First-principles data

crystal; symmetry; system; theory; remark; result; expt.
triclinic Y11GaW12O48; P1; -; r2SCAN+U; the magnetic order is undecided; "largest atomic moment 0.44 μB; magnetisation 0.15 T; lead of parallel spins over the best other order 0.0 meV per magnetic atom"; -
orthorhombic CsTaO3; Pbcm; -; r2SCAN; -; bulk modulus 22 GPa; -
rhombohedral MgVO2; R-3m; -; r2SCAN+U; -; net moment 0.0 μB/atom; -
hexagonal NdBe2BN3H; P-62c; -; TASK; 4f levels left out; theoretical excess of the least direct gap over the band gap in TASK 0.15 eV; -
trigonal GaSe; P-3m1; -; HSE06; -; theoretical band gap 1.6 eV; GaSe (phase not stated): band gap 2.0 eV
Sc3Rh5B2; P4/mbm; -; r2SCAN; -; "density 8.08 g/cm³; cohesive energy 6.09 eV/atom; states at Fermi level 0.356 per eV per atom"; -
InGa3O6; Cm; interstitial H; a hydrogen-like model (on r2SCAN's band mass); a hydrogen-like estimate; "defect's donor level, below the conduction-band bottom 0.03 eV; defect's deepest level, from the nearer band edge 0.03 eV"; -
orthorhombic Th3ReC4; Pmmm; -; r2SCAN+rVV10; -; bulk modulus 177 GPa; -
tetragonal ordered Hf0.2Ti0.8O2; P-42_1m; -; r2SCAN+U; -; energy of formation -3.4 eV/atom; -
AlSiO2(AsO4); P212121; -; r2SCAN+rVV10, averaged at 300 K; -; mean hole mass 20.04 mₑ; -
ZrNb2Cl6; P-1; (011) surface; r2SCAN+rVV10; -; surface energy 0.2 J/m2; -
trigonal SrVTeO6; P312; -; r2SCAN; -; bulk modulus 104 GPa; -